DFT results

Task: estimate the GW (G0W0 from PBE) result for Zn4SSe3 (Cm).
Answer: theoretical band gap 2.5 eV